Formula & System & Theory & Remark & Energy of formation [eV] \\
\hline
B1 lanthanum antimonide & neutral interstitial Sb (Sb_i), in the lanthanum-rich limit, using a cell of 32 atoms & r2SCAN+rVV10 & doubtful: it includes the strain energy of another functional's geometry & 6.02 \\